{"formula": "HfS3", "sg": "P21/m", "case": "under biaxial strain of +3% in the (001) plane", "xc": "PBE+D3(BJ)", "electron effective mass [m0]": 0.65}
{"formula": "RuNi", "sg": "R-3m", "case": "under biaxial strain of +2% in the (0001) plane", "xc": "SevenNet-0 (machine-learned potential)", "atomic volume [Å3/atom]": 12.9}